Computed values

## Mg4Mo2N (space group I4/mmm)
PBEsol results
formation energy: 0.41 eV/atom

## PtI2Br (space group C2/c, monoclinic), (001)-plane biaxial strain: -2%
PBEsol results
remark: doubtful: it relaxed to a cell whose proportions differ from the given one's by over 8%
calculated bandgap energy: 0.11 eV

## wurtzite cadmium telluride (space group P6_3mc, hexagonal)
Stillinger-Weber (force field) results
wavenumber of the lowest-lying optical phonon at the Brillouin zone centre (negative if imaginary): 53.32 cm^-1

## TiCoNi2Al4 intermetallic (space group P4/mmm, tetragonal)
PET-OMat-S (machine-learned potential) results
elastic stiffness c44: 107.9 GPa
polycrystalline Poisson's ratio ν (Hill average): 0.282
vL (polycrystal): 6.703 km/s
speed of sound (shear waves, polycrystal): 3.692 km/s
Debye temperature from elastic constants: 520.6 K

## ordered Hg0.5Zn0.5O (space group R-3m, rhombohedral), (10-10)-plane biaxial strain: -1.6%
SevenNet-0 (machine-learned potential) results
remark: doubtful: a label or description may not fit the structure that was computed
average volume per atom: 14.0 Å3/atom

## HfTe2 (space group P63mc)
HSE06+D3(BJ) results
remark: doubtful: it includes the strain energy of another functional's geometry
formation energy: -0.94 eV/atom

## Sn5Ge10C (space group P3m1, trigonal)
MACE-MPA-0 (machine-learned potential) results
wavenumber of the lowest-lying optical phonon at the Brillouin zone centre (negative if imaginary): 20.31 cm^-1

## CrSi2 (chromium disilicide) (space group P4/mmm, tetragonal)
WC results
remark: not the ground state
formation energy: -0.18 eV/atom
expt.: CrSi2 (P6222): formation enthalpy = -0.276 eV/atom (298 K)

## WMnFeZn intermetallic (space group F-43m, cubic), fixed WMnFeAl cell
PBEsol results
mean nearest-neighbour distance: 2.512 Å
average Zn-site bond length (8 nearest neighbors): 2.512 Å

## SnO2 (space group Fd-3m)
GW (G₀W₀@HSE06) results
calculated bandgap energy: 4.55 eV
expt.: SnO2 (tetragonal): band gap = 3.6 eV (bulk value)

## NiPt2Cu3 intermetallic (space group Pmmm, orthorhombic)
SevenNet-l3i5 (machine-learned potential) results
wavenumber of the lowest-lying optical phonon at the Brillouin zone centre (negative if imaginary): 56.36 cm^-1

## aluminum iron silicide (AlFe2Si) (space group Fm-3m, cubic)
OFR2 results
formation energy: -0.42 eV/atom